r²SCAN+rVV10 predicts that the cesium platinum telluride CsPt₂Te₃ in P3̄m1 has a density of 7.55 g/cm3, a formation energy with respect to competing phases of 11 meV per atom and an E_coh per atom of 4.09 eV per atom.
r²SCAN+rVV10 predicts that the Ta-Ru-Al-Sn compound Ta₃Ru₈Al₃Sn₂ in R3̄m has a density of 11.68 g/cm3, a formation energy with respect to competing phases of 16 meV per atom, an E_coh per atom of 6.69 eV per atom and a total density of states (TDOS) at E_F of 0.02 per eV per atom.
Experiment gives HoAl3 (hexagonal) a density of 5.372 g/cm³ (X-ray density). r2SCAN gives the Ho-Al compound HoAl₃ in R3̄m a density of 5.42 g/cm3, a formation energy with respect to competing phases of -18 meV per atom and a total density of states (TDOS) at E_F of 0.27 per eV per atom.
r²SCAN+rVV10 predicts that NiGaS₂Cl in R3m has a density of 3.91 g/cm3, a formation energy with respect to competing phases of -5 meV per atom and an E_coh per atom of 3.95 eV per atom.
r²SCAN+rVV10 gives Y2Mg2Si2Te in P63/mmc a density of 3.93 g/cm3, a formation energy with respect to competing phases of 20 meV per atom and an E_coh per atom of 4.34 eV per atom.
r2SCAN gives the Mn-Co-Ni-Al compound MnCo₂Ni₂Al₅ in R3̄m a density of 5.84 g/cm3, a formation energy with respect to competing phases of 52 meV per atom, an E_coh per atom of 4.50 eV per atom and a total density of states (TDOS) at E_F of 0.32 per eV per atom.
r2SCAN gives TiMo2B4 in Immm a density of 7.06 g/cm3, a formation energy with respect to competing phases of 25 meV per atom, an E_coh per atom of 6.55 eV per atom and a total density of states (TDOS) at E_F of 0.36 per eV per atom.
r2SCAN predicts that the Mg-Zn compound Mg₁₇Zn₁₂ in I4̄3m has a density of 3.77 g/cm3, a formation energy with respect to competing phases of 32 meV per atom, an E_coh per atom of 1.68 eV per atom and a total density of states (TDOS) at E_F of 0.32 per eV per atom.
r2SCAN gives the nickel aluminum germanide NiAlGe in F4̄3m a density of 6.02 g/cm3, a formation energy with respect to competing phases of 30 meV per atom, an E_coh per atom of 4.46 eV per atom and a total density of states (TDOS) at E_F of 0.33 per eV per atom.
r2SCAN predicts that the mercury niobium oxide Hg₂Nb₂O₇ in C2/c has a density of 7.73 g/cm3, a formation energy with respect to competing phases of 30 meV per atom and an E_coh per atom of 5.04 eV per atom.
r2SCAN predicts that K2MgAuAs in P63/mmc has a density of 3.90 g/cm3, a formation energy with respect to competing phases of 122 meV per atom and an E_coh per atom of 2.46 eV per atom.
r²SCAN+rVV10 predicts that Mn4GaSe4S4 in F-43m has a density of 4.77 g/cm3, a formation energy with respect to competing phases of 27 meV per atom, an E_coh per atom of 3.87 eV per atom and a total density of states (TDOS) at E_F of 0.28 per eV per atom.